{"compound": "Ba₄SnP", "space_group": "P4/mmm", "method": "HSE06", "calculated electronic band gap [eV]": 0.00}
{"compound": "SrCuIn3", "space_group": "I4mm", "system": "(100) surface, 6.7 Å film", "method": "HSE06", "calculated electronic band gap [eV]": 0.00}
{"compound": "TbIr₂B₂(100) surface", "space_group": "Fddd", "system": "4.4 Å film", "method": "PBEsol", "calculated electronic band gap [eV]": 0.00}
{"compound": "ordered PtSe₁.₅S₀.₅", "space_group": "P3̄m1", "method": "SCAN+rVV10", "calculated electronic band gap [eV]": 0.33}
{"compound": "BaAs₃(010) surface", "space_group": "P2₁/c", "system": "11.7 Å film", "method": "HSE06", "calculated electronic band gap [eV]": 0.00}
{"compound": "TiNiZnIn", "space_group": "F4̄3m", "method": "MVS", "calculated electronic band gap [eV]": 0.00}
{"compound": "SrZn2Sn2", "space_group": "P21/m", "system": "(010) surface, 6.8 Å film", "method": "HSE06", "calculated electronic band gap [eV]": 0.00}
{"compound": "Ti2Pd2Ag", "space_group": "P4/mbm", "system": "(100) surface, 3.7 Å film", "method": "HISS", "calculated electronic band gap [eV]": 0.00}
{"compound": "YSc₂Ir₃(110) surface", "space_group": "P4/mmm", "system": "4.6 Å film", "method": "LDA", "calculated electronic band gap [eV]": 0.00}
{"compound": "CsKSiF₂Br₂Cl₂", "space_group": "F222", "method": "DD-RSH-CAM", "calculated electronic band gap [eV]": 7.43}
{"compound": "In₂GaTe₂Se", "space_group": "I4mm", "method": "HISS", "calculated electronic band gap [eV]": 0.00}
{"compound": "Nb₂W₄Mo₃", "space_group": "P3̄m1", "method": "r2SCAN", "calculated electronic band gap [eV]": 0.00}
{"compound": "TiVO₄", "space_group": "I4₁md", "method": "HISS", "remark": "doubtful", "calculated electronic band gap [eV]": 2.93}
{"compound": "MnRh3Ga2", "space_group": "P-3m1", "system": "(11-20) surface, 6.3 Å film", "method": "HSEsol", "calculated electronic band gap [eV]": 0.00}
{"compound": "molybdenum ditelluride (MoTe₂)", "space_group": "P6̄m2", "method": "HSE06", "calculated electronic band gap [eV]": 1.27, "experiment": "MoTe2 (P63/mmc): band gap 1.04 eV (unstrained, layered flake in photodetector)"}
{"compound": "ordered Hf₀.₅Zr₀.₅W₂", "space_group": "F4̄3m", "method": "r²SCAN+D3(BJ)", "calculated electronic band gap [eV]": 0.00}